Relaxed structures from a DFT study of the recoil ejection of H2S from the surface of zinc-blende ZnS(110), with one H2S for each top Zn, a third of them split into SH and H

They can include metastable forms, forms that only their symmetry keeps from distorting, and reference structures, such as a clean host or a free molecule. Many lattices were held, and may come from another functional. Learned potentials proposed many of the starting structures, and made any amorphous part.

A slab (12 H, 36 S and 30 Zn atoms), relaxed in r2SCAN with the first 24 atoms held:
78
Lattice="11.3905 0 0 0 10.7391 0 0 0 24.5" pbc="T T F"
S 1.895 3.932 2.009
S 5.694 3.935 2.002
S 9.492 3.94 2
S 1.895 9.301 2.009
S 5.688 9.309 2
S 9.487 9.304 2.002
Zn 0.001 4.998 2.58
Zn 3.793 4.993 2.576
Zn 7.592 4.996 2.572
Zn 3.789 10.368 2.58
Zn 7.589 10.366 2.572
Zn 11.387 10.363 2.576
Zn 5.689 2.686 3.943
Zn 9.492 2.686 3.937
Zn 5.689 8.055 3.937
Zn 9.491 8.056 3.943
Zn 1.89 2.691 3.958
Zn 1.901 8.06 3.958
S 3.791 1.343 4.073
S 7.591 1.341 4.067
S 11.386 1.336 4.069
S -0.001 6.712 4.073
S 3.794 6.706 4.069
S 7.59 6.71 4.067
S 1.895 4.01 5.92
S 5.71 4.019 5.905
S 9.493 3.995 5.927
S 1.885 9.381 5.919
S 5.701 9.377 5.912
S 9.503 9.366 5.934
Zn 11.382 0.012 5.993
Zn 3.789 5.355 6.005
Zn 7.624 5.378 5.994
Zn 11.385 5.367 5.998
Zn 3.798 10.718 6.009
Zn 7.616 10.731 5.997
Zn 5.694 2.614 7.738
Zn 1.913 7.965 7.751
S 3.783 1.342 7.861
S 7.6 1.314 7.89
S 11.384 1.365 7.864
Zn 9.461 2.727 7.893
Zn 1.902 2.757 7.877
S 0.003 6.667 7.912
S 3.823 6.703 7.868
S 7.617 6.74 7.864
Zn 5.71 8.107 7.865
Zn 9.552 8.094 7.897
S 5.602 4.138 9.574
S 1.975 9.496 9.584
Zn 11.36 5.133 9.703
Zn 7.661 5.338 9.695
Zn 7.641 10.555 9.683
Zn 11.306 10.713 9.689
Zn 4.031 0.088 9.803
Zn 3.517 5.443 9.814
S 5.738 9.309 9.824
S 1.859 3.884 9.86
S 9.411 3.914 9.87
S 9.552 9.292 9.883
H 5.525 3.315 10.638
H 2.043 8.651 10.635
H 6.877 7.783 11.039
H 8.189 2.306 11.155
H 10.835 7.628 11.193
H 4.234 7.739 11.16
S 7.692 1.177 11.743
S 0.231 1.281 11.721
H 1.617 1.341 11.697
S 3.879 1.394 11.677
H 6.381 1.546 11.684
S 3.607 6.689 11.727
S 7.367 6.686 11.702
H 1.231 6.84 11.723
S 11.298 6.488 11.769
H 6.093 6.286 11.975
H 0.223 0.204 12.527
H 4.198 0.399 12.523
